First-principles data

Mg<sub>2</sub>Co<sub>3</sub>Si [P6<sub>3</sub>/mmc, #194] by r2SCAN => average energy of a set of vacancies 1.88 eV
SrBi<sub>2</sub> [P2<sub>1</sub>/m, #11] by r²SCAN+rVV10 => average energy of a set of vacancies 0.73 eV
Dy<sub>3</sub>Mn<sub>2</sub>Co<sub>7</sub> [R-3m, #166] by r2SCAN => average energy of a set of vacancies 1.70 eV
SrMg<sub>2</sub> Laves phase by r2SCAN => average energy of a set of vacancies 1.14 eV
MnCoGa<sub>2</sub> [P4/mmm, #123] by r2SCAN => average energy of a set of vacancies 0.45 eV
MgCu2-type dysprosium dialuminide by r2SCAN => average energy of a set of vacancies 1.79 eV
HfV2Al4 [I4/mmm] by r2SCAN => average energy of a set of vacancies 2.39 eV
La<sub>3</sub>Ir<sub>2</sub> [R-3, #148] by PBEsol => average energy of a set of vacancies 0.62 eV
MnSn<sub>2</sub> (manganese distannide) [I4/mcm, #140] by r2SCAN => average energy of a set of vacancies 0.89 eV
kagome Fe<sub>3</sub>Sn<sub>2</sub> [R-3m, #166] by r2SCAN => average energy of a set of vacancies 1.28 eV
Mg<sub>7</sub>Pt<sub>2</sub>Au<sub>2</sub> [I4/mmm, #139] by r2SCAN => average energy of a set of vacancies 0.69 eV
La<sub>3</sub>Mg<sub>4</sub>Si<sub>4</sub> [Immm, #71] by r2SCAN => average energy of a set of vacancies 0.63 eV
Ni<sub>4</sub>Cu<sub>3</sub>Si [I4/mmm, #139] by r2SCAN => average energy of a set of vacancies 1.02 eV
YZr<sub>2</sub>Sn [Cmcm, #63] by r2SCAN => average energy of a set of vacancies 2.60 eV
Zr<sub>2</sub>Ga<sub>3</sub> [Fdd2, #43] by r2SCAN => average energy of a set of vacancies 2.00 eV
Zr<sub>3</sub>Al [Pm-3m, #221] by r2SCAN => average energy of a set of vacancies 2.22 eV
Fe6Ga [R-3m] by r2SCAN => average energy of a set of vacancies 1.39 eV
B2 LuIr [Pm-3m, #221] by r2SCAN => average energy of a set of vacancies 1.96 eV
Hf<sub>2</sub>ZrFe<sub>9</sub> [R-3m, #166] by r2SCAN => average energy of a set of vacancies 2.59 eV
D022 NbPd3 [I4/mmm] by LDA => average energy of a set of vacancies 1.88 eV
ScNiZn [Cmcm, #63] by r2SCAN => average energy of a set of vacancies 1.60 eV
La2ZnSb4 [P-4m2] by r²SCAN+rVV10 => average energy of a set of vacancies 1.45 eV
BaRh4Sb12 [Im-3] by r²SCAN+rVV10 => average energy of a set of vacancies 0.86 eV
LaHo<sub>2</sub>Si<sub>4</sub> [Immm, #71] by r2SCAN => average energy of a set of vacancies 1.38 eV